Computed values

[HSE06 hybrid DFT] triclinic Dy2B4O9 (P-1): electronic permittivity = 3.29, refractive index = 1.81, birefringence = 0.040, reflectance below the gap = 0.084, electronic polarisability = 14.2 Å³ per formula unit
[HSE06 hybrid DFT] rhombohedral Ba2AuP (barium gold phosphide) (R3m): electronic permittivity = 8.25, refractive index = 2.87, birefringence = 0.261, reflectance below the gap = 0.234, electronic polarisability = 24.2 Å³ per formula unit